First-principles data

| Formula | Space group | Method | Result |
|---|---|---|---|
| V2Co2Ir | #127 | r2SCAN meta-GGA | DOS at the Fermi level (SOC included) 0.80 per eV per atom; cohesion energy calculated with SO coupling 5.17 eV atom⁻¹ |
| Ac4CoBr5 | #71 | r2SCAN+rVV10 | DOS at the Fermi level (SOC included) 0.29 per eV per atom |
| CaPt3In6 | #11 | r2SCAN meta-GGA | DOS at the Fermi level (SOC included) 0.37 per eV per atom |
| Ta5Nb4Pd2 | #12 | r2SCAN meta-GGA | DOS at the Fermi level (SOC included) 0.75 per eV per atom |
| Pd3PtCu2 | #65 | r2SCAN meta-GGA | DOS at the Fermi level (SOC included) 1.02 per eV per atom |
| BaIn3Bi2 | #12 | r2SCAN+rVV10 | DOS at the Fermi level (SOC included) 0.42 per eV per atom |
| Au4Sb | #74 | r2SCAN meta-GGA | DOS at the Fermi level (SOC included) 0.31 per eV per atom |
| BaPtZn2P | I4mm | r2SCAN meta-GGA | DOS at the Fermi level (SOC included) 0.31 per eV per atom |
| Zr2WSi2 | #127 | r2SCAN meta-GGA | DOS at the Fermi level (SOC included) 0.24 per eV per atom; cohesion energy calculated with SO coupling 6.39 eV atom⁻¹ |
| Tl2CrI6 | #225 | r2SCAN+U+rVV10 | DOS at the Fermi level (SOC included) 0.65 per eV per atom |
| Sc5Mg2Pt2In | P4/mbm | r2SCAN meta-GGA | DOS at the Fermi level (SOC included) 0.71 per eV per atom |
| Y4Co7Sn6 | Im-3m | r2SCAN meta-GGA | DOS at the Fermi level (SOC included) 0.40 per eV per atom |